* Ru(CH3CH)Cp(CO)2 adsorbed on Ru(10-11): r2SCAN+rVV10//rev-vdW-DF2 (remark: the same calculation in rev-vdW-DF2 missed its lab check; some starts fell apart, so it may be short-lived) ΔE_form (ref. Ru(s), CH₄(g), H₂O(g), H₂(g)) 8.01 eV
* F_O defect in amorphous InGaZnO₄, mean over sites, E_F = E_c, versus ½F₂ and ½O₂: HSE06 (relaxed in HSE06) (remark: a learned potential made the glass; not checked against measurements; some sites trap no further electrons) defect formation energy E^f[X^q] for q = +1 -0.78 eV
* Br-precovered Mo(110) (6.2 Br per nm²) with adsorbed NH₂, surface cell area 1.12 nm²: rev-vdW-DF2 (remark: this method missed its lab check on clean surfaces) reaction energy of formation from gaseous NH₃ and gaseous H₂ -1.09 eV, ΔΔE_ads vs. clean surface (positive = weaker binding) 0.15 eV
* CH₃C(C)OH on the (211) surface of rhodium: RPBE//rev-vdW-DF2 (remark: the same calculation in rev-vdW-DF2 missed its lab check) formation energy (gas-phase references: CH₄, H₂O, H₂) 3.76 eV